DFT results

When As₂NiPd₂ in Ibam is calculated with DFT (r2SCAN), the G is 53.3 GPa, the elastic modulus is 142 GPa, the Poisson's ratio σ is 0.33, the mass per unit volume is 9.12 g/cc, the bulk modulus is 138 GPa and the universal anisotropic index is 0.30.
We ran DFT (r2SCAN) on Al₂CuLa₃O₉ in P3̄m1 and found that its G is 129 GPa, its elastic modulus is 319 GPa, its Poisson's ratio σ is 0.24, its mass per unit volume is 6.78 g/cc, its bulk modulus is 203 GPa and its universal anisotropic index is 0.04.